* CaNiSi2 (Cmcm): r2SCAN volume per atom 17 Å3/atom
* LaYTe3 (Pnma): r2SCAN volume per atom 33 Å3/atom
* LiMgZr (P4/nmm): r2SCAN volume per atom 22 Å3/atom
* Sn3MoO6 (C2/c): r2SCAN+rVV10 volume per atom 16 Å3/atom